{"compound": "Sc3Ir2Ga3", "space_group": "P31m", "system": "Lu substituting for Sc, 1 in 9", "method": "OFR2", "average DOS within approximately ±0.4 eV of the Fermi level [states/eV per atom]": 0.597}
{"compound": "Al5PSb4", "space_group": "Cm", "system": "S substituting for P, 1 in 5", "method": "r2SCAN", "calculated largest eigenvalue gap in the neighborhood of the Fermi level [eV]": 0.869, "calculated HOMO-LUMO gap [eV]": 0.000}
{"compound": "cubic perovskite BaNbO₃", "space_group": "Pm3̄m", "system": "Sb(Nb), on 1 of 8 sublattice sites", "method": "PET-OMat-S (machine-learned potential)", "substitutional energy [eV]": 4.6}
{"compound": "monoclinic RbCrI₃", "space_group": "C2/m", "system": "(100) surface, 20.4 Å thick film", "method": "HSE06", "calculated energy band gap [eV]": 2.1}
{"compound": "monoclinic V₆Mo", "space_group": "C2/m", "method": "HSE06", "average DOS within approximately ±0.2 eV of the Fermi level [states/eV per atom]": 1.084}
{"compound": "BaV2F6", "space_group": "P-31m", "method": "HSE06", "remark": "not the ground state", "cell volume per atom [Å3/atom]": 16}
{"compound": "orthorhombic Al₂GeSe", "space_group": "Pmmm", "method": "PBEsol", "calculated energy band gap [eV]": 0.0}
{"compound": "orthorhombic In₂S₃", "space_group": "Pbam", "system": "P(S) (site 2 of 3), on 1 of 24 sublattice sites", "method": "HSE06+D3(BJ)", "remark": "doubtful: it includes the strain energy of another functional's geometry", "substitutional energy [eV]": 2.2}
{"compound": "orthorhombic WSi₅C₆", "space_group": "Pmm2", "system": "V(C)⁰ (site 2 of 4), vs. pure elements, 48 atoms/cell", "method": "r2SCAN", "defect formation energy [eV]": 4.2}
{"compound": "Zr2Co2Al", "space_group": "Immm", "system": "(010) surface, 13.0 Å film", "method": "LDA", "E_vac − EF [eV]": 4.4}
{"compound": "rhombohedral Cu₃Si₂", "space_group": "R3̄m", "system": "Si(Cu)⁰ (next to 6 Cu and 6 Si), Si-rich case, periodic cell with 35 atoms", "method": "LDA", "remark": "doubtful: it includes the strain energy of another functional's geometry", "defect formation energy [eV]": 1.0}
{"compound": "Heusler MnCo₂Ge", "system": "Ag(Ge), on 1 of 8 sublattice sites", "method": "r2SCAN", "substitutional energy [eV]": 3.0}
{"compound": "rhombohedral KLiTlSb", "space_group": "R3m", "method": "HSE06", "calculated lowest direct band-gap energy E_dir [eV]": 1.271}
{"compound": "HfTiPt9In", "space_group": "I4/mmm", "method": "PET-OMAD-S (machine-learned potential)", "heat of formation [eV/atom]": -0.8}
{"compound": "tetragonal Ca₂Cu₄ZnGa₃", "space_group": "P4̄m2", "system": "Cu(Ga)⁰ (5-fold site), vs. pure elements, 30 atoms/cell", "method": "r2SCAN", "defect formation energy [eV]": 1.0}
{"compound": "B2 TiRu", "space_group": "Pm-3m", "system": "Pb substituting for Ru, 1 in 16", "method": "PBEsol", "average DOS within approximately ±0.4 eV of the Fermi level [states/eV per atom]": 0.432}